Computed values

Calculations on an O atom (of a hydroxyl; neighbours Zn at 2.08 Å (which has 4 O), Zn at 2.11 Å (4 O), In at 2.13 Å (5 O); H at 0.988 Å; 0.99 Å from the defect) at interstitial H (charge +1; as a hydroxyl; nearest metals Zn at 2.4 Å, Zn at 2.6 Å, Ga at 2.6 Å, In at 2.8 Å and Ga at 2.8 Å) in amorphous InGaZnO_x (In/Ga/Zn molar ratio 1/1/2) with r2SCAN ΔSCF (remark: a learned potential made the glass; without the cell's charged background, about 0.2 eV higher per unit of positive charge) yield an EB(O 1s) − ⟨EB(O 1s, defect-free film)⟩ of 1.62 eV.
Calculations on Se-substitutional Hf in freestanding ML 2H-MoSe₂ with dielectric-dependent range-separated hybrid r2SCAN yield a favored charge state with the Fermi energy at the gap centre of 0.00 e, a most positive thermodynamically stable charge of 1 e and a q_min (stable charge states) of 0.00 e.
With transition-state theory on HSE06-D3(BJ)//r2SCAN+rVV10 with a ωB97M-V cluster correction, we obtain for the etch step (*Ge)2(*GeH)Ge• + CH3F(g) → (*Ge)2(*GeH)GeF + CH3(g) (the dangling bond taking F from CH3F) on (2×1) Ge(100) with one hydrogen atom chemisorbed on each atom of the surface dimers (1.28 nm² cell) (remark: r2SCAN+rVV10 missed its lab check on barriers; semilocal DFT tends to lower or remove radicals' barriers) a log10 of the rate of passage through the TS in s⁻¹ per free site from the gas-phase reactant at 1 Torr and 25 °C of -16.1, a log10 of the rate of passage through the TS in s⁻¹ per free site from the gas-phase reactant at 1 Torr and 250 °C of -7.3, a log10 of the rate of passage through the TS in s⁻¹ per free site from the gas-phase reactant at 1 Torr and 600 °C of -2.4, a log₁₀ of the surface reaction rate constant k (s⁻¹) from the adsorbed state at 25 °C of -9.9 and a log₁₀ of the surface reaction rate constant k (s⁻¹) from the adsorbed state at 250 °C of -0.1.
With r2SCAN+rVV10 with PBEsol's Born charges and ε∞, we obtain for perovskite SrZrO3 with 1 Zn for Zr and 2 Nb for Zr in 8 formula units (lowest arrangement found, stress-free, space group P-1, pseudocubic axes a ≤ b ≤ c, single domain at 0 K and fixed strain) (remark: this method missed its lab check) a lowest principal value of the static dielectric constant κ of 39.6, an intermediate principal static relative permittivity of 42.5 and a largest principal zero-frequency dielectric constant of 55.6.
With r2SCAN molecular dynamics, we obtain for one impact of a neutral 50 eV Ar atom on H/Si(111) at 1 ML on top Si sites with 7.8 H atoms per nm² swapped for F (incident along the normal, aimed at a point 0.1 Å from the highest Si atom, on a line that passes 0.10 Å from F 1.6 Å above the top and 0.10 Å from Si at the top, slab at 0 K, depths below the host's highest atom, negative above it) (remark: one trajectory, not a mean) an Ek(slab) after 0.8 fs of 0.00 eV, an Ek(slab) after 5 fs of 0.00 eV, an Ek(slab) after 9.2 fs of 0.04 eV, an Ek(slab) after 13.5 fs of 1.90 eV, an Ek(slab) after 17.2 fs of 10.77 eV and an Ek(slab) after 20.7 fs of 20.24 eV.
Calculations on the Li-Li pair (Li_Ga–Liᵢ) in beta-Ga₂O₃ (charge -1, on the Ga site with 6 O at 1.94 to 2.08 Å, atom: Li with 6 O at 1.83 to 2.37 Å and 1 Li at 2.16 Å, part of the defect) with HSE06 ΔSCF on r2SCAN geometries (remark: such values missed their lab check, which had only other elements) yield a Li 1s binding energy minus that of lithium substituting for gallium in charge state -2 of 0.79 eV.
With r2SCAN+rVV10, we obtain for the band of the Mo-F stretch of F bonded to Mo (mixed with the Al-O stretch of OH bonded to two Al; the lower in wavenumber of 2 such; one mode per cell) at the reacting site before the step O-H* + O-MoF5* → (O)2MoF4* + HF (earlier: MoF6 binds at O-H and loses F as HF) on hydroxylated α-Al₂O₃(0001) slab bearing 15.3 bridging OH per square nanometer of surface (1.4 nm² cell) (remark: such values missed their lab check in r2SCAN+rVV10; less sure, as it couples to atoms that were held) a harmonic frequency of 577 1/cm.
With LAK on r2SCAN geometries, we obtain for the P-4m2 phase of GaAlAs₂ with silicon substituted for 3.12% of its arsenic atoms (6.8×10²⁰ dopants per cm³) (ordered alloy, periodic array of neutral dopants, at the undoped r2SCAN lattice, no spin-orbit coupling) (remark: not checked against measurements) a band velocity at EF normalised to the undoped value after correction for band folding by the dopant array of 0.96, a spectral weight of the unfolded band at the Fermi surface of 87 %, a Si band character at EF of 6.9 % and a projected weight of the undoped band on the atom to be replaced, at the Fermi surface of 2.4 %.
Calculations on the Sn-Sn pair (Sn_Si–Sn_Si) in alpha-quartz SiO₂ (charge -1, spin 1/2, about C1 symmetry, nucleus: O with 1 Si at 1.59 Å and 1 Sn at 1.95 Å, 3.57 Å from the atom with the most spin) with DD-PBE0 on HSE06 geometries (remark: a lower, rearranged state exists) yield an isotropic hyperfine interaction with the oxygen-17 nucleus of -85.3 MHz, an anisotropic part b of the ¹⁷O hyperfine interaction (A∥ = a_iso + 2b) of -6.03 MHz, an electric quadrupole interaction constant eQV_zz/h of O-17 of -5.24 MHz and a local spin population from Voronoi analysis of 0.059 electrons.
With r2SCAN, we obtain for an O atom (bonded to 2 In and 2 Zn; 3.61 Å from the defect) at an O vacancy (charge +2; the missing O was bonded to 2 In and 1 Zn; nearest metals Zn at 2.3 Å, In at 2.5 Å, In at 2.9 Å, Zn at 3.2 Å and In at 3.2 Å) in amorphous In-Zn-O with In:Zn = 5:1 (remark: such values missed their lab check; a learned potential made the glass) a NQCC C_Q for ¹⁷O of 2.05 MHz and a quadrupolar asymmetry parameter ηQ of 0.25.
With HSE06 ΔSCF on r2SCAN geometries, we obtain for a Zn atom (with a share of the trapped electrons; neighbours O at 2.02, 2.02 and 2.08 Å; nearest metal Ga at 2.46 Å; 1.74 Å from the defect) at an O vacancy (charge 0; the missing O was bonded to 1 Ga and 3 Zn; nearest metals Ga at 1.4 Å, Zn at 1.7 Å, Zn at 1.8 Å, Zn at 2.5 Å and Zn at 3.5 Å) in amorphous In-Ga-Zn oxide (In:Ga:Zn = 1:3:6) (remark: not checked against measurements; a learned potential made the glass) an EB(Zn 2p) − ⟨EB(Zn 2p, defect-free film)⟩ of 0.06 eV.
With r2SCAN+rVV10 with HSE06 band edges + a hydrogenic model with r2SCAN's band mass, we obtain for H incorporated on the Se sublattice in rhombohedral Bi₂Se₃ (#166) (on the 6c site with 3 Bi neighbours at a mean 2.85 Å) (remark: spin-orbit coupling matters here, and is left out; this method missed its lab check) a donor level (1+/0) above Ev of 0.81 eV and a donor ionization energy (1+/0) of 0.00 eV.
Calculations on the reaction Ti(CH3)2Cp2* → Ti(CH3)2(Cp)* + (Cp)* on Si-terminated C54-TiSi2(111) precovered with 3.9 N(CH3)2 per nm² (1.82 nm² cell) with harmonic transition-state theory on RPBE//rev-vdW-DF2 (remark: the search may have missed a lower arrangement of the layer; a lower path may have been missed; only an estimate, as no saddle converged; may be too fast, as any rise to the separated fragments isn't counted; the reactant is unbound in this method, so this means little) yield a lg(k_fwd/s⁻¹) at 200 °C of -15.2, a lg(k_fwd/s⁻¹) at 300 °C of -9.8 and a lg(k_fwd/s⁻¹) at 400 °C of -5.9.
With PBEsol on r2SCAN+rVV10 geometries, we obtain for the short-circuited Ru/wz-Al₀.₆₇Sc₀.₃₃N/Ru heterostructure with all layers (0001)-oriented (10 cation planes thick, ordered alloy with zigzag chains of the rarer cation, hcp Ru strained to fit the film, abrupt single-domain model) (remark: not checked against measurements) an E⊥ in the film (normal to the film plane, negative if opposing P) of 1.4 MV/cm.
With HSE06 ΔSCF on r2SCAN+rVV10 geometries, we obtain for an F atom (bonded to Mo, and to Hf of the surface; one of 2 alike) of intact adsorbed MoF6 on aminated monoclinic HfO₂(001) (bridging NH₂: 3.8 nm⁻², bridging OH: 3.8 nm⁻²) (coverage 0.95 per nm²) (remark: its lab check passed, but had no case like this; the surface is metastable, as it has a lower form; at best metastable, as a reacted form is lower) a F 1s BE (vs. E_vac of the adsorbate-free surface, one-point calibration to experiment) of 689.31 eV.
With r2SCAN, we obtain for vacancy-mediated Cd diffusion in RuAl (#221) (on Al's site, paired with a vacancy of Al) (remark: not checked against measurements; a structure wasn't relaxed in its final electronic state; the vacancy wasn't relaxed in its final electronic state; in the lowest pair an atom of Ru has filled the Al vacancy and left its own site empty) a solute–vacancy binding enthalpy at 0 K (positive when the pair is bound) of 0.57 eV.